Within PBE, Fe₃Co (space group Cmmm, orthorhombic) (+1.5% uniaxial strain along [010]) is found to have a longest center-to-vertex distance in the Fe coordination polyhedron of 2.483 Å and a mean transverse normal strain of -0.374 %.
Measurements on Fe2Si (phase not stated) at ambient pressure find a density of 7 g/cm³. Fe₂Si (space group P6₃/mmc, hexagonal) (at 6 GPa) was studied in PBEsol, where its a equals 3.937 Å, its lattice constant c equals 4.778 Å, its crystallographic density D_x equals 7.239 g/cm³, its average nearest-neighbor distance equals 2.312 Å, its minimum first-shell coordination distance d_min of Si equals 2.273 Å and its longest center-to-vertex distance in the Si coordination polyhedron equals 2.568 Å.
K2Te (space group Fm-3m) was studied in PBEsol0, where its computed electronic band gap equals 3.7 eV.
Na₃CuCl₄ (space group P4̄3m, cubic) was studied in PW91, where its frequency of the lowest Γ-point optical mode (negative values denote imaginary frequencies) equals 22.32 cm-1.
MnNiSiO₄ (space group Pnma, orthorhombic) was studied in PBE+U, where its ΔH_f equals -2.3 eV per atom.
Within HSE06, Ba₂HfPbO₆ (space group P4/mmm, tetragonal) (+2.4% uniaxial strain along [001]) is found to have a computed lowest direct band-gap energy E_dir of 1.697 eV.
B1 ThC was studied in r2SCAN, where its density of electronic states g(E) within roughly 0.2 eV on either side of the Fermi level equals 0.394 states/eV per atom, its Fermi-surface average of v_F equals 4.326 10⁵ m/s, its Hill-averaged shear modulus G_H equals 77.36 GPa, its VRH Young's modulus equals 195.6 GPa, its C11 equals 227.1 GPa and its C12 equals 93.75 GPa.
ordered In₀.₄Ga₀.₆P (space group C2, monoclinic) was studied in GFN1-xTB (tight binding), where its Hill-averaged shear modulus G_H equals 34.74 GPa, its VRH Young's modulus equals 89.80 GPa, its Voigt-Reuss-Hill Poisson ratio ν_VRH equals 0.292, its empirically predicted hardness H_V equals 5.246 GPa, its speed of sound (longitudinal, polycrystalline) equals 5.328 km s⁻¹ and its aggregate shear-wave velocity V_S equals 2.885 km s⁻¹.
RuNiSi₄ (space group R3̄m, rhombohedral) (at 2 GPa) was studied in SevenNet-0 (machine-learned potential), where its volume per atom equals 14 Å³ per atom.
α-W₂C (space group P3̄m1, trigonal) (+1.6% biaxial strain in the (0001) plane, other dimensions held) was studied in PBEsol, where its frequency of the lowest Γ-point optical mode (negative values denote imaginary frequencies) equals 130.6 cm-1.
Within PBE, Ni3Cu (space group I4/mmm) is found to have a crystallographic density D_x of 8.942 g/cm³, an average nearest-neighbor distance of 2.504 Å, an a of 3.549 Å, a lattice constant c of 7.064 Å and an average distance from the Ni site to its 12 nearest neighbors of 2.506 Å.
CdAl₂O₄ (space group I4̄, tetragonal) (at 4 GPa) was studied in PBE0@PBE, where its computed lowest direct band-gap energy E_dir equals 5.692 eV.
Within PBEsol, Fe₃Ni₂ (space group P4/mmm, tetragonal) (-1% biaxial strain in the (001) plane) is found to have a volume per atom of 11 Å³ per atom.
Within rev-vdW-DF2, ordered InSe₀.₇₅S₀.₂₅ (space group P3m1, trigonal) is found to have a volume per atom of 29 Å³ per atom.
Y3Sc2BN6 (space group P2/m) was studied in PBEsol, where its computed electronic band gap equals 0.2 eV.
stishovite (SiO₂) (space group P4₂/mnm, tetragonal) (-1.2% uniaxial strain along [110]) was studied in PBEsol, where its E(ε) − E(0) equals 2.040 meV per atom and its uniaxial tensile stress (negative in compression) equals -7.090 GPa.
Within PBE, Pb₄Ti₂Sb₂O₁₃ (space group Imm2, orthorhombic) (-1.5% biaxial strain in the (100) plane) is found to have a volume per atom of 14 Å³ per atom.
Sc₅Al₂N₇ (space group C2/m, monoclinic) was studied in WC, where its directional harmonic mean hole mass ⟨1/m_h*⟩⁻¹ equals 0.400 m_e.
ordered W₀.₅Mo₀.₅Si₂ (space group P4/mmm, tetragonal) (+2% uniaxial strain along [110]) was studied in PET-OMat-S (machine-learned potential), where its E(ε) − E(0) equals 6.584 meV per atom and its uniaxial tensile stress (negative in compression) equals 7.610 GPa.
Within PBEsol, MgSnO₃ (space group R32, rhombohedral) (-2.4% uniaxial strain along [11-20]) is found to have a computed lowest direct band-gap energy E_dir of 2.337 eV.
Within CHGNet 0.3.0 (machine-learned potential), an atomically thin sheet of ZrTe₂ (+1% uniaxial strain along a shortest lattice vector) (remark: without LO-TO splitting) is found to have a highest phonon wavenumber at q = 0 (without LO–TO splitting) of 122 cm-1.
Within PBE+D3(BJ), IrSe₂ (space group P3̄m1, trigonal) (+2.4% biaxial strain in the (0001) plane) is found to have a frequency of the lowest Γ-point optical mode (negative values denote imaginary frequencies) of 147.1 cm-1.
TiMo₃CN₃ (space group P3m1, trigonal) (+3.38% shear strain between [1-100] and [0001]) was studied in MS2, where its density of electronic states g(E) within roughly 0.2 eV on either side of the Fermi level equals 0.311 states/eV per atom.
Cr₃AlN (space group Pm3̄m, cubic) (on the lattice of Cr3GaN) was studied in PBEsol, where its density of electronic states g(E) within roughly 0.2 eV on either side of the Fermi level equals 1.069 states/eV per atom, its Hill-averaged shear modulus G_H equals 119.3 GPa, its VRH Young's modulus equals 310.8 GPa, its C11 equals 507.4 GPa, its C12 equals 139.9 GPa and its C44 equals 88.72 GPa.